Calculations on Os2MnO6 (Pbcn, #60) with r2SCAN+U yield an E(trial's own order) − E(lowest order found, collinear or not) of 0.0 meV per magnetic atom, a stabilisation energy of non-collinear magnetic order at fixed crystal structure of 0.0 meV per magnetic atom, an E(lowest collinear) − E(noncollinear) of 0.0 meV per magnetic atom, an energy gain of noncoplanar order over the lowest coplanar or collinear state of 0.0 meV per magnetic atom, a stabilization energy of the lowest collinear or noncollinear state relative to the ferromagnet of 104 meV per magnetic atom and a net magnetization after relaxing the spin orientations of 0.00 T. With r²SCAN, we obtain for In4CuPt4 (P-6m2, #187) a crystal density of 12.66 g/cm³, an energy relative to competing phases of 66 meV/atom, an energy of cohesion of 4.51 eV atom⁻¹ and a density of states at the Fermi level of 0.33 per eV per atom. Calculations on Sn2In2BaAs2 (R-3m, #166) with r2SCAN+rVV10 yield a bulk elastic modulus of 48 GPa. Calculations on AuMnBa2Te2F3 (C2/m, #12) with r2SCAN+rVV10 yield a site magnetic moment (max.) of 4.32 μ_B, a magnetization of 0.00 T and an E(lowest non-FM order) − E(FM) of -72 meV per magnetic atom.